amorphous InGaZnO4, In atom (bonded to 6 O; to 5 O without the defect; 3.97 Å from the defect) at interstitial H (charge +1; as a hydroxyl; nearest metals In at 2.3 Å, Ga at 2.4 Å, In at 2.5 Å, Ga at 2.6 Å and Ga at 2.9 Å) by LAK on r2SCAN geometries (remark: such values missed their lab check, which had only other elements; a learned potential made the glass; the sign means little, as η is near 1) => ¹¹⁵In nuclear quadrupole coupling constant (C_Q) 255 MHz